{"formula": "wurtzite-phase GaN", "case": "film orientation (0001), biaxial strain -2%, domain state: single", "xc": "DFT-LDA", "remark": "not checked against measurements", "d33,f (clamped film, out-of-plane) [pm/V]": 1.35}
{"formula": "Rh(CF3C(O)CC(CF3)O)(CO)2 adsorbed on Rh(211)", "xc": "RPBE//rev-vdW-DF2", "remark": "the same calculation in rev-vdW-DF2 missed its lab check", "formation energy E_f with respect to solid rhodium and gaseous CH4, H2O, HF and H2 [eV]": 14.32}
{"formula": "F* on clean Ru(10-10)", "case": "surface coverage 1.09 /nm²", "xc": "r2SCAN+rVV10", "remark": "this method missed its lab check", "E_ad (negative values indicate attraction to the surface) [eV]": -4.45, "adsorption energy per half F2 molecule consumed, free F2 as reference [eV]": -3.59}
{"formula": "SiO2", "case": "Si knock-on, α-quartz structure, bonded to 4 O, 180-atom cell at 0 K, kicked about 3° off the line of one of its bonds, away from that neighbour, 66° from pointing at a bonded neighbour, 68° from the c axis, on a line that passes 1.4 Å from the Si atom 4.7 Å ahead, one trajectory after a recoil of 39.1 eV", "xc": "r2SCAN meta-GGA", "remark": "not checked against measurements", "maximum potential energy along the trajectory relative to the perfect crystal [eV]": 32.24}